Calculated properties

At the PET-OMat-S (machine-learned potential) level, GaGeLa in No. 187 shows a formation energy from the elements of -0.73 eV per atom.

At the PBE level, In3Ga3As5Sb in Pm (+0.75% shear strain between [001] and [010]) shows an E_strained − E_unstrained of 0.111 meV/atom and a shearing stress of 0.179 GPa.

According to PBEsol, TaMoC2 in P4/mmm has a second-order elastic constant C13 of 134.5 GPa, a second-order elastic constant C33 of 744.3 GPa, a second-order elastic constant C44 of 167.6 GPa, a VRH Poisson's ratio of 0.246, a polycrystalline P-wave velocity of 7.333 km/s and a polycrystalline shear wave velocity of 4.258 km/s.

According to r2SCAN, Ga8N5P3 in No. 156 has a volume per atom of 14.4 Å³/atom.